Simulation summary

At the DFT-r2SCAN level, the (101) MoLu₂O₆ surface (space group I-42m, #121) (3.9 Å thick) shows a calculated VBM–CBM gap of 3.7 eV.

At the r²SCAN+D3(BJ)-ATM level, Ca2Cu2Ga (space group Immm) shows a density of states within about 0.2 eV of the Fermi energy of 0.440 states/eV per atom.

According to PET-OMat-S (machine-learned potential), WNi2Ru2 (space group C2/m) has a volume per atom of 13 A^3/atom.

At the DFT-r2SCAN level, Ag4Ga4Se3S5 (space group P1) shows a hole conductivity effective mass (directional harmonic mean) of 0.458 m_0 and an excess enthalpy over a mechanical mixture of Pna21 AgGaS₂ and Pna21 AgGaSe₂ of 4.934 meV atom⁻¹.

At the DFT-PBEsol level, Sc2CuSe (space group Cmcm) shows a Debye temperature ΘD from the average sound velocity of 356.2 K.

According to RS-DDH, TaLaN₂O (space group Fmmm, #69) has an optical transition energy (median) of 4.950 eV.

According to DFT (LDA), substitutional antimony on the gallium site (SbGa) in wurtzite gallium arsenide (space group P6₃mc, #186) (1 out of 18) (remark: doubtful: it includes the strain energy of another functional's geometry) has a substitution energy of 2.2 eV.

At the DFT-r2SCAN level, the (110) zincblende boron arsenide surface (22.0 Å thick) shows a surface energy σ of 1.6 J/m^2.